DFT-r2SCAN run on Tl4Ca8FeTiTa10O39 in P1 finished: formation energy = -2.95 eV per atom
r2SCAN, against HSE06's band edges run on ordered BeTe0.5Se0.5 in Pna2_1, hydrogen in an interstitial position finished: donor energy level below the bottom of the conduction band = 2.41 eV, acceptor transition level relative to the valence band maximum = 1.05 eV, distance of the deepest charge transition level from the closer band edge = 1.05 eV, defect formation energy of interstitial hydrogen in the +1 charge state for EF at the top of the valence band = 1.29 eV
DFT-HSE06 run on Y3ReO7 in C2221 finished: computed electronic band gap = 1.83 eV
the study of a defect (r2SCAN, against HSE06's band edges, with one trapped carrier's self-interaction removed) run on Ba4Pb2Ga3Ta3O18 in Imm2, K on Ba's site finished: defect formation energy E_f (EF at midgap, most favorable chemical potentials) = -0.44 eV
DFT-r2SCAN run on Tl12Ru12O41 in P3m1 finished: computed electronic band gap = 0.00 eV
DFT-r2SCAN run on SrInVO5 in C2/c finished: total magnetic moment per atom = 0.00 μB per atom
DFT-r2SCAN run on Sc15Hf7Al13C28(0001) slab in R3 (remark: on the HfAl6 side of (0001), C next to Hf, H to C and Hf) finished: r2SCAN E_act for surface dissociation of CH4 (gas-phase initial state) = 0.71 eV, dissociation barrier of adsorbed CH4 (r2SCAN) = 1.05 eV, energy of the CH4 dissociation transition state with the r2SCAN functional = 0.71 eV
r2SCAN+rVV10 run on ordered AlSb0.75As0.25 in P6_3mc finished: V/N = 27.5 Å3/atom
DFT-r2SCAN run on LiTa6Nb12C15S6 in P31m finished: V/N = 13.0 Å3/atom
DFT-r2SCAN run on V4SiSb2 in I4/mcm finished: computed electronic band gap = 0.00 eV
DFT-r2SCAN run on Cs3TiS3 in P-1, (01-1) surface finished: specific surface energy = 0.19 J/m^2
DFT-r2SCAN run on Sc2Hf4Ta2C7 in C2/m finished: V/N = 13.0 Å3/atom